First-principles data

compound	system	method	remark	thermodynamic energy threshold E_thr at 0 K [eV]
the gas-phase dissociative electron attachment e⁻ + Cu(OH)2 → Cu(OH)⁻ + OH	-	PBE0-D3(BJ)//ωB97X-D3(BJ)	not checked against measurements; the double hybrid and the other functionals disagree	2.05
gas-phase dissociative electron attachment e⁻ + SiH(NMe2)3 → Si(NMe2)3 + H⁻	-	B2GP-PLYP-D3(BJ)//ωB97X-D3(BJ)	not checked against measurements	3.41
gas-phase dissociative ionization e⁻ + MgH(NMe2) → MgH + NMe2⁺ + 2 e⁻	-	ωB97M-V//ωB97X-D3(BJ)	not checked against measurements; a ground state's spin is unsure; the ion is taken intact, though it has a lower isomer	11.78
the gas-phase dissociative ionization e⁻ + Rh(acac)(C2H4)2 → Rh(acac)(C2H4) + C2H4⁺ + 2 e⁻	acac: acetylacetonato	ωB97M-V//ωB97X-D3(BJ)	not checked against measurements	11.86
gas-phase ion-pair dissociation e⁻ + GaHBr → GaH⁺ + Br⁻ + e⁻	-	PBE0-D3(BJ)//ωB97X-D3(BJ)	not checked against measurements	7.58
gas-phase dissociative ionization e⁻ + PH2(SiMe3) → PH(SiMe3) + H⁺ + 2 e⁻	-	PBE0-D3(BJ)//ωB97X-D3(BJ)	not checked against measurements	16.99
dissociative electron capture by gaseous NbO(NH2)3 to form the NbO(NH2)2⁻ anion and neutral NH2	-	ωB97M-V//ωB97X-D3(BJ)	not checked against measurements; a structure keeps a stray imaginary mode	3.37
the gas-phase dissociative electron attachment e⁻ + HfCpMe → HfCp⁻ + CH3	-	r2SCAN-D4//ωB97X-D3(BJ)	not checked against measurements	2.46
the gas-phase dissociative electron attachment e⁻ + FeCpH → FeCp + H⁻	-	PBE0-D3(BJ)//ωB97X-D3(BJ)	not checked against measurements; a ground state's spin is unsure	2.43
gas-phase electron-impact dissociative ionization e + WCl5(C2H4) → WCl4(C2H4)⁺ + Cl + 2e	-	ωB97M-V//ωB97X-D3(BJ)	not checked against measurements	10.54
the gas-phase ion-pair formation e⁻ + SiMeI3 → SiMeI2⁺ + I⁻ + e⁻	-	PBE0-D3(BJ)//ωB97X-D3(BJ)	not checked against measurements	7.06
gas-phase dissociative electron attachment e⁻ + ZrCl2(OMe) → ZrCl2⁻ + OCH3	-	PBE0-D3(BJ)//ωB97X-D3(BJ)	not checked against measurements	3.81